First-principles data

formula	space group	system	theory	remark	result
tetragonal FGdS	P4/nmm	-	DFT (PBEsol)	-	largest spin moment on one atom 6.898 μB
rhombohedral Ba4BrFN2	R-3m	O_{N} defect, 1 of 8 replaced	HSE06 hybrid DFT	doubtful	net spin moment of the cell 0.250 μB; largest spin moment on one atom 0.009 μB
tetragonal Al3InSb4	P-4m2	-	r2SCAN meta-GGA	-	lattice constant a 4.433 Å; lattice constant c 12.54 Å
orthorhombic Ca2CuNiSn4	Amm2	(010) slab, 10.9 Å thick layer	DFT (PBEsol)	-	work function 3.85 eV